Calculated properties

formula  case  method  result
gaseous Ta(CH2SiMe3)Cl4  -  PBE0-D3(BJ)  Ta-C distance (centre to ligand) 2.088 Å; shortest Ta-Cl distance (centre to ligand) 2.277 Å; longest Ta-Cl distance (centre to ligand) 2.317 Å; intrinsic atomic orbital charge on the central Ta 1.35 e; Bader charge on the central Ta 2.54 e
gaseous Ta(CF3)F4⁺  doublet, cation of: tetrafluoro(trifluoromethyl)tantalum  ωB97X-D3(BJ)  Ta-C distance 3.426 Å; shortest Ta-F distance (center to ligand) 1.805 Å; longest Ta-F distance (center to ligand) 1.818 Å; smallest C-Ta-F angle 68 degrees; largest C-Ta-F angle 163 degrees; smallest F-Ta-F angle 101 degrees
gaseous TaEtCl4⁺  doublet, cation of: tetrachloro(ethyl)tantalum  ωB97X-D3(BJ)  Ta-C distance (center to ligand) 2.710 Å; Ta-Cl distance (center to ligand) 2.226 Å; smallest C-Ta-Cl angle 80 degrees; largest C-Ta-Cl angle 180 degrees; smallest Cl-Ta-Cl angle 100 degrees; largest Cl-Ta-Cl angle 118 degrees
gaseous TaMeCl3  name: trichloro(methyl)tantalum  ωB97X-D3(BJ)  Ta-C distance 2.124 Å; Ta-Cl distance (center to ligand) 2.284 Å; smallest C-Ta-Cl angle 99 degrees; largest C-Ta-Cl angle 116 degrees; smallest Cl-Ta-Cl angle 107 degrees; largest Cl-Ta-Cl angle 128 degrees
gaseous Ta(iPr)Cl4⁻  doublet, anion of: tetrachloro(isopropyl)tantalum  ωB97X-D3(BJ)  Ta-C distance (center to ligand) 2.155 Å; shortest Ta-Cl distance (center to ligand) 2.346 Å; longest Ta-Cl distance (center to ligand) 2.423 Å; smallest C-Ta-Cl angle 89 degrees; largest C-Ta-Cl angle 119 degrees; smallest Cl-Ta-Cl angle 89 degrees
gaseous TaMe  name: methyltantalum  ωB97X-D3(BJ)  Ta-C distance 2.093 Å
gaseous Ta(iPr)F4  name: tetrafluoro(isopropyl)tantalum  ωB97X-D3(BJ)  Ta-C distance (center to ligand) 2.126 Å; shortest Ta-F distance (center to ligand) 1.869 Å; longest Ta-F distance (center to ligand) 1.887 Å; smallest C-Ta-F angle 90 degrees; largest C-Ta-F angle 114 degrees; smallest F-Ta-F angle 89 degrees
gaseous TaMe4  -  PBE0-D3(BJ)  Ta-C distance (centre to ligand) 2.139 Å; intrinsic atomic orbital charge on the central Ta 1.40 e; Bader charge on the central Ta 2.07 e